Simulation summary

compound & case & functional & remark & thermodynamic energy threshold E$_{thr}$ at 0 K [eV] \\
\hline
gas-phase dissociative electron attachment e⁻ + triazole → C2H2N3 (SMILES C1=NC=N[N]1) + H⁻ & parent molecule: 1,2,4-triazole & ωB97M-V//ωB97X-D3(BJ) & not checked against measurements & 3.87 \\
the gas-phase dissociative electron attachment e⁻ + In(tBu)2 → In(tBu)⁻ + tBu & - & ωB97M-V//ωB97X-D3(BJ) & not checked against measurements & 0.45 \\
gas-phase dissociative ionization e⁻ + PhCF3 → C7H5F2⁺ (SMILES F[C](F)c1ccccc1) + F + 2 e⁻ & parent molecule: trifluoromethylbenzene & ωB97M-V//ωB97X-D3(BJ) & - & 11.96 \\
dissociative electron attachment to gas-phase Co(SiH$_{3}$)(CO) producing Co(SiH$_{3}$)⁻ and CO & - & PBE0-D3(BJ)//ωB97X-D3(BJ) & not checked against measurements; a ground state's spin is unsure & 0.56 \\
the gas-phase dissociative ionization e⁻ + Y(iPr-fmd)2 → Y(iPr-fmd)⁺ + iPr-fmd + 2 e⁻ & iPr-fmd: N,N'-diisopropylformamidinato & r2SCAN-D4//ωB97X-D3(BJ) & not checked against measurements & 9.41 \\
gas-phase dissociative ionization e⁻ + AsCl2(NEt2) → AsCl(NEt2) + Cl⁺ + 2 e⁻ & - & B2GP-PLYP-D3(BJ)//ωB97X-D3(BJ) & not checked against measurements & 16.15 \\
the gas-phase dissociative electron attachment e⁻ + BiH3 → BiH2 + H⁻ & - & r2SCAN-D4//ωB97X-D3(BJ) & not checked against measurements & 1.75 \\
gas-phase EI fragmentation pathway IrF$_{2}$Cl + e⁻ → IrFCl + F⁺ + 2e⁻ & - & PBE0-D3(BJ)//ωB97X-D3(BJ) & not checked against measurements & 20.76 \\
gas-phase dissociative ionization e⁻ + TaEt → Ta + C2H5⁺ + 2 e⁻ & - & CCSD(T)//ωB97X-D3(BJ) & not checked against measurements; an atom's spin-orbit lowering may be too small & 10.37 \\
gas-phase dissociative electron attachment e⁻ + CrCp → Cr + Cp⁻ & - & PBE0-D3(BJ)//ωB97X-D3(BJ) & not checked against measurements & 0.54 \\
electron ionization of gaseous MoS with loss of a neutral sulfur atom to leave Mo⁺ + 2e⁻ & - & ωB97M-V//ωB97X-D3(BJ) & not checked against measurements & 10.56 \\
gas-phase dissociative electron attachment e⁻ + SnMeBr2 → SnMeBr + Br⁻ & - & PBE0-D3(BJ)//ωB97X-D3(BJ) & not checked against measurements & -1.15 \\
gas-phase dissociative electron attachment e⁻ + Mo(NtBu)2Br → Mo(NtBu)Br⁻ + NtBu & - & r2SCAN-D4//ωB97X-D3(BJ) & not checked against measurements & 3.50 \\
gas-phase ion-pair formation e⁻ + InMe2(NH3) → InMe(NH3)⁺ + CH3⁻ + e⁻ & - & PBE0-D3(BJ)//ωB97X-D3(BJ) & not checked against measurements & 7.81 \\
the gas-phase dissociative ionization e⁻ + Si(NH2)3 → Si(NH2)2 + NH2⁺ + 2 e⁻ & - & B2GP-PLYP-D3(BJ)//ωB97X-D3(BJ) & not checked against measurements & 13.48 \\
gas-phase dissociative ionization e⁻ + In(OEt) → In⁺ + OEt + 2 e⁻ & - & B2GP-PLYP-D3(BJ)//ωB97X-D3(BJ) & not checked against measurements; a structure keeps a stray imaginary mode & 9.21 \\